{"compound": "Ga dangling bond with two As and one O back-bond near the Al2O3/Ga-terminated GaAs(001) interface", "system": "0.5 Å into the GaAs from interface 2, the lower cation-terminated (001) face of GaAs against Al2O3, total charge 0, reaction: Ga• + HF → Ga-F + H", "method": "r²SCAN", "remark": "one path at one site in one model; the released atom ends up bonded, not free; only H's modes are counted; not checked against measurements", "zero-point energy correction to the forward activation energy, with hydrogen [eV]": -0.007, "zero-point correction to the forward migration or reaction barrier for ²H [eV]": -0.005, "ΔZPE of the reverse barrier with hydrogen [eV]": -0.067, "ΔE_ZPE,rev (D) [eV]": -0.048, "ZPE correction to the reaction energy (H) [eV]": 0.060, "ZPE correction to the reaction energy (D) [eV]": 0.043}
{"compound": "a-HfO2/a-SiO2 interface with a nearby oxygen vacancy", "system": "0.3 Å into the amorphous HfO2 from interface 1, total charge +2, reaction: H in the O vacancy + H on a nearby anion → the vacancy + H2", "method": "r²SCAN", "remark": "one path at one site in one model; may include a change elsewhere in the stack; only H's modes are counted; not checked against measurements", "zero-point energy correction to the forward activation energy, with hydrogen [eV]": -0.109, "zero-point correction to the forward migration or reaction barrier for ²H [eV]": -0.077, "ΔZPE of the reverse barrier with hydrogen [eV]": 0.030, "ΔE_ZPE,rev (D) [eV]": 0.021, "ZPE correction to the reaction energy (H) [eV]": -0.139, "ZPE correction to the reaction energy (D) [eV]": -0.098}
{"compound": "oxygen vacancy near the SiO2/Si(001) interface", "system": "0.0 Å into the Si from interface 1, total charge +1, reaction: Si-H-Si → Si-Si + H on a nearby anion", "method": "r²SCAN", "remark": "one path at one site in one model; more than one step, with one saddle converged; only H's modes are counted; not checked against measurements", "zero-point energy correction to the forward activation energy, with hydrogen [eV]": -0.123, "zero-point correction to the forward migration or reaction barrier for ²H [eV]": -0.087, "ΔZPE of the reverse barrier with hydrogen [eV]": -0.185, "ΔE_ZPE,rev (D) [eV]": -0.131, "ZPE correction to the reaction energy (H) [eV]": 0.062, "ZPE correction to the reaction energy (D) [eV]": 0.044}
{"compound": "•Si≡SiO2 dangling-bond center close to the interface between SiO2 and (110)-oriented Si0.75Ge0.25 biaxially strained to Si", "system": "1.4 Å into the amorphous SiO2 from interface 1, total charge +1, reaction: Si-H + H in a bond of the channel → bare Si + H2", "method": "r²SCAN", "remark": "one path at one site in one model; only H's modes are counted; the same calculation in HSE06 missed its lab check", "zero-point energy correction to the forward activation energy, with hydrogen [eV]": -0.135, "zero-point correction to the forward migration or reaction barrier for ²H [eV]": -0.096, "ΔZPE of the reverse barrier with hydrogen [eV]": -0.092, "ΔE_ZPE,rev (D) [eV]": -0.065, "ZPE correction to the reaction energy (H) [eV]": -0.043, "ZPE correction to the reaction energy (D) [eV]": -0.030}
{"compound": "C dangling bond (backed by three Si, a C adatom over a second-layer C) near the interface of nitrided SiO2 on the polar faces of 4H-SiC", "system": "0.5 Å into the amorphous SiO2 from interface 1, the Si face, (0001), of 4H-SiC against nitrided SiO2, total charge +1, reaction: C-H + H on an anion → bare C + H2", "method": "r²SCAN", "remark": "one path at one site in one model; the bonds that change differ from those named; an end point may not be fully relaxed; more than one step, with one saddle converged; the path dips below its start; the reactants have a lower arrangement; only H's modes are counted; the same calculation in HSE06 missed its lab check", "zero-point energy correction to the forward activation energy, with hydrogen [eV]": -0.247, "zero-point correction to the forward migration or reaction barrier for ²H [eV]": -0.175, "ΔZPE of the reverse barrier with hydrogen [eV]": 0.015, "ΔE_ZPE,rev (D) [eV]": 0.011, "ZPE correction to the reaction energy (H) [eV]": -0.262, "ZPE correction to the reaction energy (D) [eV]": -0.185}
{"compound": "a-HfO2/a-InGaZnO4 interface with a nearby oxygen vacancy", "system": "2.0 Å into the amorphous InGaZnO4 from interface 2, total charge +2, reaction: H in the O vacancy + H on a nearby anion → the vacancy + H2", "method": "r²SCAN", "remark": "one path at one site in one model; an end point may not be fully relaxed; a higher saddle may be missing; the path dips below its start; only H's modes are counted; not checked against measurements", "zero-point energy correction to the forward activation energy, with hydrogen [eV]": -0.066, "zero-point correction to the forward migration or reaction barrier for ²H [eV]": -0.047, "ΔZPE of the reverse barrier with hydrogen [eV]": 0.028, "ΔE_ZPE,rev (D) [eV]": 0.020, "ZPE correction to the reaction energy (H) [eV]": -0.094, "ZPE correction to the reaction energy (D) [eV]": -0.066}
{"compound": "a regular Zn-O bond near the interface of amorphous Al2O3 on amorphous InGa3Zn2O8", "system": "0.5 Å into the amorphous InGa3Zn2O8 from interface 2, total charge 0, reaction: Zn-O + H2 → Zn-H + H-O", "method": "r²SCAN", "remark": "one path at one site in one model; the H2 is bound to the site; the start is hardly a minimum; only H's modes are counted, with one too many at the saddle; not checked against measurements", "zero-point energy correction to the forward activation energy, with hydrogen [eV]": -0.011, "zero-point correction to the forward migration or reaction barrier for ²H [eV]": -0.008, "ΔZPE of the reverse barrier with hydrogen [eV]": -0.063, "ΔE_ZPE,rev (D) [eV]": -0.045, "ZPE correction to the reaction energy (H) [eV]": 0.052, "ZPE correction to the reaction energy (D) [eV]": 0.037}
{"compound": "a Ga dangling bond (backed by two As and one O) near the interface of Al2O3 on cation-terminated In0.5Ga0.5As(001)", "system": "0.5 Å into the In0.5Ga0.5As from interface 2, the lower cation-terminated (001) face of In0.5Ga0.5As against Al2O3, total charge 0, reaction: among the atoms of Ga• + HF, a step that breaks In-As, In-F, Al-O and O-H and forms Ga-F, In-H and Al-F", "method": "r²SCAN", "remark": "one path at one site in one model; a more direct path may be much lower; the products have a lower arrangement; only H's modes are counted, with one too many at the saddle; not checked against measurements", "zero-point energy correction to the forward activation energy, with hydrogen [eV]": -0.208, "zero-point correction to the forward migration or reaction barrier for ²H [eV]": -0.147, "ΔZPE of the reverse barrier with hydrogen [eV]": -0.048, "ΔE_ZPE,rev (D) [eV]": -0.034, "ZPE correction to the reaction energy (H) [eV]": -0.160, "ZPE correction to the reaction energy (D) [eV]": -0.114}
{"compound": "a-SiO2/a-InGaZnO4 interface with a nearby oxygen vacancy", "system": "2.2 Å into the amorphous InGaZnO4 from interface 1, total charge +1, reaction: H in the O vacancy → the vacancy + H on a nearby anion", "method": "r²SCAN", "remark": "one path at one site in one model; may include a change elsewhere in the stack; the products have a lower arrangement; only H's modes are counted; not checked against measurements", "zero-point energy correction to the forward activation energy, with hydrogen [eV]": -0.061, "zero-point correction to the forward migration or reaction barrier for ²H [eV]": -0.043, "ΔZPE of the reverse barrier with hydrogen [eV]": -0.189, "ΔE_ZPE,rev (D) [eV]": -0.133, "ZPE correction to the reaction energy (H) [eV]": 0.128, "ZPE correction to the reaction energy (D) [eV]": 0.090}
{"compound": "a-Al2O3/a-InGaZn4O7 interface with a nearby oxygen vacancy", "system": "0.2 Å into the amorphous Al2O3 from interface 1, total charge 0, reaction: the O vacancy + H2 → 2 H on its cations", "method": "r²SCAN", "remark": "one path at one site in one model; only H's modes are counted; not checked against measurements", "zero-point energy correction to the forward activation energy, with hydrogen [eV]": -0.056, "zero-point correction to the forward migration or reaction barrier for ²H [eV]": -0.040, "ΔZPE of the reverse barrier with hydrogen [eV]": -0.037, "ΔE_ZPE,rev (D) [eV]": -0.026, "ZPE correction to the reaction energy (H) [eV]": -0.019, "ZPE correction to the reaction energy (D) [eV]": -0.014}
{"compound": "O vacancy near the interface of amorphous Al2O3 on the (001) surface of bixbyite In2O3", "system": "5.1 Å into the amorphous Al2O3 from interface 2, total charge 0, reaction: the O vacancy + H2 → 2 H on its cations", "method": "r²SCAN", "remark": "one path at one site in one model; only H's modes are counted, with one too many at the saddle; not checked against measurements", "zero-point energy correction to the forward activation energy, with hydrogen [eV]": -0.150, "zero-point correction to the forward migration or reaction barrier for ²H [eV]": -0.106, "ΔZPE of the reverse barrier with hydrogen [eV]": -0.188, "ΔE_ZPE,rev (D) [eV]": -0.133, "ZPE correction to the reaction energy (H) [eV]": 0.038, "ZPE correction to the reaction energy (D) [eV]": 0.027}
{"compound": "Si4O5N2 on Si(001)", "system": "Si dangling bond (backed by three Si, a centre of the Pb family) near the interface, 0.9 Å into the Si from interface 1, total charge -1, reaction: Si-H + H in a bond of the channel → bare Si + H2", "method": "r²SCAN", "remark": "one path at one site in one model; the bonds that change differ from those named; only H's modes are counted; the same calculation in HSE06 missed its lab check", "zero-point energy correction to the forward activation energy, with hydrogen [eV]": -0.094, "zero-point correction to the forward migration or reaction barrier for ²H [eV]": -0.066, "ΔZPE of the reverse barrier with hydrogen [eV]": -0.097, "ΔE_ZPE,rev (D) [eV]": -0.069, "ZPE correction to the reaction energy (H) [eV]": 0.004, "ZPE correction to the reaction energy (D) [eV]": 0.003}
{"compound": "near-interface N vacancy in SiO2/GaN(1-100)", "system": "0.5 Å into the GaN from interface 1, total charge +1, reaction: the N vacancy + H2 → 2 H on its cations", "method": "r²SCAN", "remark": "one path at one site in one model; the start is hardly a minimum; the reactants have a lower arrangement; the start differs between HSE06 and r2SCAN; only H's modes are counted, with one too many at the saddle; not checked against measurements", "zero-point energy correction to the forward activation energy, with hydrogen [eV]": 0.001, "zero-point correction to the forward migration or reaction barrier for ²H [eV]": 0.001, "ΔZPE of the reverse barrier with hydrogen [eV]": 0.027, "ΔE_ZPE,rev (D) [eV]": 0.019, "ZPE correction to the reaction energy (H) [eV]": -0.026, "ZPE correction to the reaction energy (D) [eV]": -0.018}
{"compound": "a Si dangling bond (backed by two Si and one O) near the interface of HfO2/SiO2 on Si(001)", "system": "0.6 Å into the Si from interface 1, the upper (001) face of Si against SiO2, total charge 0, reaction: Si• + HCl → Si-Cl + H", "method": "r²SCAN", "remark": "one path at one site in one model; the released atom ends up bonded, not free; only H's modes are counted; not checked against measurements", "zero-point energy correction to the forward activation energy, with hydrogen [eV]": -0.167, "zero-point correction to the forward migration or reaction barrier for ²H [eV]": -0.118, "ΔZPE of the reverse barrier with hydrogen [eV]": -0.131, "ΔE_ZPE,rev (D) [eV]": -0.093, "ZPE correction to the reaction energy (H) [eV]": -0.036, "ZPE correction to the reaction energy (D) [eV]": -0.026}
{"compound": "a-Al2O3/a-In3GaZn2O8 interface with a nearby oxygen vacancy", "system": "2.6 Å into the amorphous In3GaZn2O8 from interface 1, total charge +1, reaction: H in the O vacancy → the vacancy + H on a nearby anion", "method": "r²SCAN", "remark": "one path at one site in one model; an end point may not be fully relaxed; may include a change elsewhere in the stack; more than one step, with one saddle converged; the path dips below its end; the products have a lower arrangement; only H's modes are counted; not checked against measurements", "zero-point energy correction to the forward activation energy, with hydrogen [eV]": -0.039, "zero-point correction to the forward migration or reaction barrier for ²H [eV]": -0.027, "ΔZPE of the reverse barrier with hydrogen [eV]": -0.187, "ΔE_ZPE,rev (D) [eV]": -0.132, "ZPE correction to the reaction energy (H) [eV]": 0.149, "ZPE correction to the reaction energy (D) [eV]": 0.105}
{"compound": "SiO2 layer on Si0.5Ge0.5(001) strained to match silicon in-plane", "system": "Si dangling bond (backed by two Si and one Ge, a centre of the Pb family) near the interface, 0.9 Å into the Si0.5Ge0.5 from interface 1, total charge 0, reaction: Si• + H2 → Si-H + H", "method": "r²SCAN", "remark": "one path at one site in one model; the released atom ends up bonded, not free; the reactants have a lower arrangement; only H's modes are counted; the same calculation in HSE06 missed its lab check", "zero-point energy correction to the forward activation energy, with hydrogen [eV]": -0.134, "zero-point correction to the forward migration or reaction barrier for ²H [eV]": -0.095, "ΔZPE of the reverse barrier with hydrogen [eV]": -0.189, "ΔE_ZPE,rev (D) [eV]": -0.134, "ZPE correction to the reaction energy (H) [eV]": 0.055, "ZPE correction to the reaction energy (D) [eV]": 0.039}
{"compound": "a Si dangling bond (backed by one Ge, one O and one Si) near the interface of HfO2/SiO2 on Si0.5Ge0.5(001) strained to Si", "system": "0.7 Å into the Si0.5Ge0.5 from interface 1, the upper (001) face of Si0.5Ge0.5 against SiO2, total charge 0, reaction: Si• + H2 → Si-H + H", "method": "r²SCAN", "remark": "one path at one site in one model; the released atom ends up bonded, not free; only H's modes are counted; the same calculation in HSE06 missed its lab check", "zero-point energy correction to the forward activation energy, with hydrogen [eV]": -0.101, "zero-point correction to the forward migration or reaction barrier for ²H [eV]": -0.071, "ΔZPE of the reverse barrier with hydrogen [eV]": -0.155, "ΔE_ZPE,rev (D) [eV]": -0.110, "ZPE correction to the reaction energy (H) [eV]": 0.054, "ZPE correction to the reaction energy (D) [eV]": 0.038}
{"compound": "•Ga≡N3 defect near the Al2SiO5/GaN(0001) interface", "system": "0.9 Å into the GaN from interface 1, the Ga face, (0001), of GaN against Al2SiO5, total charge +1, reaction: Ga-H + H on an anion → bare Ga + H2", "method": "r²SCAN", "remark": "one path at one site in one model; the reactants have a lower arrangement; only H's modes are counted, with one too many at the saddle; not checked against measurements", "zero-point energy correction to the forward activation energy, with hydrogen [eV]": -0.086, "zero-point correction to the forward migration or reaction barrier for ²H [eV]": -0.061, "ΔZPE of the reverse barrier with hydrogen [eV]": -0.019, "ΔE_ZPE,rev (D) [eV]": -0.013, "ZPE correction to the reaction energy (H) [eV]": -0.067, "ZPE correction to the reaction energy (D) [eV]": -0.048}
{"compound": "near-interface trivalent silicon (two Si back bonds, one O back bond), HfO2 on Si(001)", "system": "0.4 Å into the Si from interface 1, the upper (001) face of Si against HfO2, total charge 0, reaction: Si-H → bare Si + H on a nearby anion", "method": "r²SCAN", "remark": "one path at one site in one model; the products have a lower arrangement; only H's modes are counted; the same calculation in HSE06 missed its lab check", "zero-point energy correction to the forward activation energy, with hydrogen [eV]": -0.082, "zero-point correction to the forward migration or reaction barrier for ²H [eV]": -0.058, "ΔZPE of the reverse barrier with hydrogen [eV]": -0.138, "ΔE_ZPE,rev (D) [eV]": -0.098, "ZPE correction to the reaction energy (H) [eV]": 0.056, "ZPE correction to the reaction energy (D) [eV]": 0.040}
{"compound": "normal Si-O bond near the interface of a-La2O3 on a-SiO2", "system": "2.7 Å into the amorphous SiO2 from interface 1, total charge 0, reaction: Si-O + H2 → Si-H + H-O", "method": "r²SCAN", "remark": "one path at one site in one model; may include a change elsewhere in the stack; only H's modes are counted; not checked against measurements", "zero-point energy correction to the forward activation energy, with hydrogen [eV]": -0.012, "zero-point correction to the forward migration or reaction barrier for ²H [eV]": -0.008, "ΔZPE of the reverse barrier with hydrogen [eV]": -0.138, "ΔE_ZPE,rev (D) [eV]": -0.098, "ZPE correction to the reaction energy (H) [eV]": 0.126, "ZPE correction to the reaction energy (D) [eV]": 0.089}
{"compound": "normal Hf-O bond near the interface of a-HfO2 on a-InGa3Zn2O8", "system": "3.0 Å into the amorphous HfO2 from interface 1, total charge 0, reaction: among the atoms of Hf-O + HF, a step that breaks O-Hf, O-H, O-Hf, O-Hf, Hf-O, Hf-O and Hf-F and forms Zn-O, O-Hf, O-Hf, O-Hf, O-Hf, O-Hf, O-H, Hf-F, Hf-O, Hf-F and Hf-O", "method": "r²SCAN", "remark": "one path at one site in one model; a more direct path may be much lower; may include a change elsewhere in the stack; more than one step, with one saddle converged; only H's modes are counted, with one too many at the saddle; not checked against measurements", "zero-point energy correction to the forward activation energy, with hydrogen [eV]": -0.036, "zero-point correction to the forward migration or reaction barrier for ²H [eV]": -0.025, "ΔZPE of the reverse barrier with hydrogen [eV]": -0.020, "ΔE_ZPE,rev (D) [eV]": -0.014, "ZPE correction to the reaction energy (H) [eV]": -0.016, "ZPE correction to the reaction energy (D) [eV]": -0.011}
{"compound": "Si DB backed by three N atoms near the interface of Si3N4 with the polar faces of Al0.25Ga0.75N", "system": "1.0 Å into the amorphous Si3N4 from interface 2, the N face, (000-1), of Al0.25Ga0.75N against Si3N4, total charge 0, reaction: Si• + HF → Si-F + H", "method": "r²SCAN", "remark": "one path at one site in one model; the released atom ends up bonded, not free; the start was held apart, and is no minimum; a doubtful saddle; no saddle lies above both ends; only H's modes are counted; not checked against measurements", "zero-point energy correction to the forward activation energy, with hydrogen [eV]": 0.000, "zero-point correction to the forward migration or reaction barrier for ²H [eV]": 0.000, "ΔZPE of the reverse barrier with hydrogen [eV]": -0.063, "ΔE_ZPE,rev (D) [eV]": -0.045, "ZPE correction to the reaction energy (H) [eV]": 0.063, "ZPE correction to the reaction energy (D) [eV]": 0.045}
{"compound": "an O vacancy near the interface of amorphous Al2O3 on β-Ga2O3(-201)", "system": "5.0 Å into the amorphous Al2O3 from interface 1, total charge 0, reaction: the O vacancy + H2 → 2 H on its cations", "method": "r²SCAN", "remark": "one path at one site in one model; more than one step, with one saddle converged; only H's modes are counted, with one too many at the saddle; not checked against measurements", "zero-point energy correction to the forward activation energy, with hydrogen [eV]": -0.002, "zero-point correction to the forward migration or reaction barrier for ²H [eV]": -0.001, "ΔZPE of the reverse barrier with hydrogen [eV]": -0.071, "ΔE_ZPE,rev (D) [eV]": -0.050, "ZPE correction to the reaction energy (H) [eV]": 0.069, "ZPE correction to the reaction energy (D) [eV]": 0.049}
{"compound": "two-Si-backed N dangling-bond trap near the Si3N4-on-Si(001) interface", "system": "1.6 Å into the amorphous Si3N4 from interface 2, total charge +1, reaction: N-H → bare N + H in a nearby bond", "method": "r²SCAN", "remark": "one path at one site in one model; the atom ends bonded to another, not bare; a carrier stays in the bands, so the reacting atoms have another charge; only H's modes are counted, with one too many at the saddle; not checked against measurements", "zero-point energy correction to the forward activation energy, with hydrogen [eV]": -0.162, "zero-point correction to the forward migration or reaction barrier for ²H [eV]": -0.115, "ΔZPE of the reverse barrier with hydrogen [eV]": -0.075, "ΔE_ZPE,rev (D) [eV]": -0.053, "ZPE correction to the reaction energy (H) [eV]": -0.087, "ZPE correction to the reaction energy (D) [eV]": -0.062}